Task: estimate the hybrid DFT (HSE06) result for triclinic Nb4Se3S3 (P-1) (2 + 2 superlattice).
Answer: calculated bandgap 0.00 eV

Q: What does MS1 give for monoclinic Ba3PtPd4Au4 (P2) (2 + 2 superlattice)?
A: The calculated bandgap is 0.00 eV.